Within r²SCAN+U, Hg4Ti6Ta4O25 in P2 is found to have a mass loss as O2 in the first decomposition step of 2.2 %.